Crystal	Space group	Functional	Result
MoNi4Pd4	I4/mmm, tetragonal	PBE	net magnetic moment 0.00 μB per atom
AgYTe2	P-42_1m, tetragonal	r²SCAN+rVV10	volume 29.3 Å³ per atom
LiBF4	Cmcm, orthorhombic	the Bethe-Salpeter equation (on r²SCAN's bands)	binding energy of the lowest singlet exciton by the Bethe-Salpeter equation 2.241 eV; height of the first bright exciton above the lowest singlet 327 meV; height of the lowest singlet exciton above the lowest triplet 230.2 meV
K3Ag2O4	C2/m, monoclinic	HSE06	theoretical least direct gap 2.15 eV; density 3.65 g/cm³
LaBiO3	R3c	HSE06	theoretical band gap 4.48 eV
Hg2NiWO6	R3, rhombohedral	r²SCAN+U	volume 14.4 Å³ per atom
Sc4Ni5Bi4	P-43m, cubic	PBE	net magnetic moment 0.00 μB per atom
K2ReH6	Fm-3m, cubic	PBE	formation energy 0.08 eV per atom
K4IrO5	I4, tetragonal	r2SCAN	largest atomic moment 1.02 μB; magnetisation 0.00 T; lead of parallel spins over the best other order -9 meV per magnetic atom
MnNbN	P4/nmm, tetragonal	r2SCAN	formation energy -0.81 eV per atom
NiInCl3	P4/mbm	r²SCAN+U+rVV10	largest atomic moment 1.63 μB; magnetisation 0.00 T; lead of parallel spins over the best other order -132 meV per magnetic atom
Na3Nb3O6(BO3)2	Cc, monoclinic	G0W0 with the Bethe-Salpeter equation (from r²SCAN)	theoretical optical gap by G0W0 and the Bethe-Salpeter equation 4.30 eV; energy of the lowest direct exciton by G0W0 and the Bethe-Salpeter equation 4.33 eV; theoretical binding energy of the exciton that the optical gap counts 0.84 eV